perovskite-type CaTiO3/CaZrO3 superlattice with (001) interfaces, 1 + 1 cation layers per period, relaxed at zero stress, P21 by r²SCAN+rVV10 (remark: not checked against measurements) -> fraction of O character at the top of the valence band 0.96, Ti-projected weight of the conduction band edge 0.91, O-projected weight of the conduction band edge 0.07